Computed values

Task: estimate the r²SCAN result for Si substituting for Ni in Ni2GeO4 (Fd-3m) (1 in 8).
Answer: total magnetic moment per cell 14 μB and maximum local spin moment 1.665 μB

Q: What does r²SCAN give for a (110)-oriented Ag2 Cd1 S2 Se2 Si1 surface (No. 42) (11.3 Å film)?
A: The calculated lowest direct bandgap is 1.569 eV.

Task: estimate the r²SCAN result for a V_Ge× center in ordered Nb₂BSn₀.₅Ge₀.₅ (No. 187) (32-atom cell).
Answer: density of states N(E) averaged over approximately E_F ± 0.4 eV 0.482 states/eV per atom

Task: estimate the HSEsol result for a (100)-oriented ordered Sn₀.₈Ge₀.₂Te surface (No. 79) (14.7 Å film) (remark: doubtful: the k-mesh, or the interpolation on it, may be too coarse).
Answer: E_vac − E_VBM 4.5 eV

Q: What does N12-SX give for ordered CdSe₀.₂₅S₀.₂₅Te₀.₅ (No. 82)?
A: The calculated VBM–CBM gap is 1.5 eV.

Q: What does r²SCAN give for a (010)-oriented Al1 In1 Si2 Sr3 surface (No. 44) (11.9 Å film)?
A: The avg. NN distance r_NN is 2.878 Å, the film thickness t from the outermost nuclear positions is 10.28 Å and the shortest interatomic contact is 2.483 Å.

Task: estimate the HSE result for a Pb_Sb center (site 2 of 4) in a sheet of ordered Sb₂Se₁.₅Te₁.₅ (1 in 8) (remark: doubtful).
Answer: total magnetic moment per cell 0.496 μB and maximum local spin moment 0.036 μB

Q: What does HSE give for a (110)-oriented K1 Na2 Sb1 surface (No. 225) (10.9 Å film)?
A: The electron affinity χ is 2.4 eV.
Measurements on K1 Na2 Sb1 (cubic, Fm-3m) find an electron affinity of 1 eV (p-type photocathode).

Q: What does r²SCAN give for a (110)-oriented In1 Nb2 Rh2 Sb1 surface (No. 122) (6.5 Å film)?
A: The vacuum work function is 4.2 eV.

Q: What does HSE give for an Y_Zn× center in N3 Y4 Zn1 (No. 194) (48-atom cell)?
A: The density of states N(E) averaged over approximately E_F ± 0.4 eV is 0.354 states/eV per atom.

Task: estimate the HSE result for the (001) surface of K2Ag2GeSe4 (Fddd) (10.7 Å film).
Answer: E_vac − E_VBM 5.4 eV

Q: What does r2SCAN+D3(BJ)-ATM give for a V_P× center in P2 Pd5 Sr2 (No. 123) (36-atom cell, from the pure elements)?
A: The E_f is 1.9 eV.

Q: What does SevenNet-0 (machine-learned potential) give for a V_O× center (site 2 of 2) in Ga2 Hf1 Mg1 O6 (No. 146) (40-atom cell, from the pure elements)?
A: The E_f is 4.9 eV.

Task: estimate the GGA-PBEsol result for a V_Sb× center (site 2 of 3) in As3 Ga2 In4 Sb3 (No. 156) (36-atom cell, from the pure elements) (remark: doubtful).
Answer: E_f 1.4 eV

Task: estimate the PET-OMat-S (machine-learned potential) result for Au1 Br2 Cu1 I4 Rb2 (No. 69).
Answer: enthalpy of formation -0.9 eV per atom

Task: estimate the HSE result for C1 La5 S4 (No. 87).
Answer: calculated VBM–CBM gap 0.0 eV